## amorphous In-Ga-Zn-O (In:Ga:Zn = 3:1:2), H atom (neighbours In at 1.89 Å (which has 4 O), In at 1.91 Å (5 O); nearest O at 2.33 and 2.35 Å) at an O vacancy with one H 3.6 Å away (charge 0; as H on metal; the missing O was bonded to 3 In and 1 Ga; the metals nearest to the vacant site are Zn at 1.7 Å, Ga at 1.8 Å, In at 2.5 Å, Zn at 2.9 Å and Zn at 3.5 Å)
LAK on r2SCAN geometries results
remark: not checked against measurements; a learned potential made the glass; this form is never the stable one in HSE06
¹H a_iso: 21.3 MHz
smallest-magnitude principal value of the ¹H hyperfine tensor: 20.5 MHz
¹H hyperfine coupling tensor principal component (intermediate in magnitude): 20.7 MHz
¹H A-tensor principal value (largest by absolute value): 22.5 MHz

## amorphous In-Ga-Zn-O (In:Ga:Zn = 1:3:6), H atom (neighbours Zn at 1.63 Å (which has 2 O), Zn at 1.69 Å (3 O); nearest O at 2.59 and 2.66 Å) at an O vacancy holding one H (charge 0; as H on metal; the missing O was bonded to 1 Ga and 3 Zn; nearest metals Zn at 1.6 Å, Ga at 1.8 Å, Zn at 2.2 Å, Zn at 2.7 Å and Zn at 3.5 Å)
LAK on r2SCAN geometries results
remark: not checked against measurements; a learned potential made the glass; this form is never the stable one in HSE06
¹H a_iso: 151 MHz
smallest-magnitude principal value of the ¹H hyperfine tensor: 147 MHz
¹H hyperfine coupling tensor principal component (intermediate in magnitude): 149 MHz
¹H A-tensor principal value (largest by absolute value): 155 MHz